Simulation summary

N4 W1 Zn3 in I-42m, no. 121 (-3% biaxial strain in the (100) plane) was studied in HSE06+BSE, where its n at 589 nm including e–h interaction equals 2.708.
Ba1 Hf1 Li2 O4 in I-42m, no. 121 was studied in HSE06+BSE, where its n at 589 nm including e–h interaction equals 1.980.